Simulation summary

Formula & System & Functional & Remark & Result \\
\hline
SiMe3(NEt2) adsorbed on Mo(110), with half a layer of O in threefold hollows (2×1) & molecular adsorption, coverage 0.89 nm⁻² & rev-vdW-DF2 & not checked against measurements & adsorption energy E_ads (negative = exothermic) -0.83 eV \\
1,2,4-triazole adsorbed on amorphous SiO2 with 2.1 OSiMe3 and 2.1 OH per nm² & coverage 0.69 per nm², intact & ωB97M-V//r2SCAN+rVV10 & not checked against measurements; distant slab atoms move, so it may depend on the cell's size; one small patch, and a learned potential made the glass; the surface is metastable, as it has a lower form & adsorption energy E_ads (negative = exothermic) -0.84 eV \\
OH adsorbed on bare Ti-terminated TiN(111) & molecular adsorption, coverage 1.08 nm⁻² & RPBE & the same calculation in r2SCAN+rVV10 missed its lab check; the slab's magnetism is unchecked; at best metastable, as a reacted form is lower in r2SCAN+rVV10 & adsorption energy E_ads (negative = exothermic) -5.05 eV \\
CF4 adsorbed on Si(100)-(2×1), with one OH and one H on each dimer, and every OH on the same side of the row & coverage 0.85 per nm², intact & RPBE-D3//r2SCAN+rVV10 & not checked against measurements & adsorption energy E_ads (negative = exothermic) -0.09 eV \\
BH3 adsorbed on the clean m-HfO2(-111) surface & molecular adsorption, coverage 0.76 nm⁻² & rev-vdW-DF2//r2SCAN+rVV10 & not checked against measurements; counts from the monomer, though the vapour can be largely dimers & adsorption energy E_ads (negative = exothermic) -2.16 eV \\
Si(OEt)4 adsorbed on Ru(0001), with a quarter layer of O in hcp hollows (2×2) & molecular adsorption, coverage 0.99 nm⁻² & r2SCAN+rVV10 & not checked against measurements & adsorption energy E_ads (negative = exothermic) -1.61 eV \\
Zr(NEtMe)4 adsorbed on bare α-Al2O3(0001) & molecular adsorption, coverage 0.73 nm⁻² & ωB97M-V//r2SCAN+rVV10 & not checked against measurements & adsorption energy E_ads (negative = exothermic) -6.61 eV \\
Ti(NMe2)4 adsorbed on bare Ni(111) & coverage 1.20 per nm², intact & vdW-DF2 & the same calculation in r2SCAN+rVV10 missed its lab check & adsorption energy E_ads (negative = exothermic) -0.94 eV \\
MoO2Cl(ads) on hex. MoSi2(10-11) (Si-term.) & - & r2SCAN+rVV10//rev-vdW-DF2 & the same calculation in rev-vdW-DF2 missed its lab check & E_ads (negative if bound) -5.12 eV; formation energy referenced to solid Mo and gas-phase HCl, H2O and H2 -3.17 eV \\
SiH2Cl2 on amorphous Si3N4 (4.3 NH2 and 4.3 NH per nm²) & molecular adsorption, coverage 0.86 nm⁻² & r2SCAN+rVV10 & not checked against measurements; one small patch, and a learned potential made the glass; the surface is metastable, as it has a lower form & adsorption energy E_ads (negative = exothermic) -0.90 eV \\
SiH3(NiPr2) on an initially clean (110) surface of NiAl & molecular adsorption, coverage 1.08 nm⁻² & rev-vdW-DF2 & the same calculation in r2SCAN+rVV10 missed its lab check; partly dissociated, with a bond stretched by over 18% & adsorption energy E_ads (negative = exothermic) -1.36 eV \\
SiClF3* on TiSi2(131) (C54 phase, Si/Ti termination, cell with a < b < c) & - & rev-vdW-DF2 & this method missed its lab check & E_ads (negative if bound) -0.60 eV; E_f (vs. HF(g), SiH4(g), HCl(g), H2(g)) -5.24 eV \\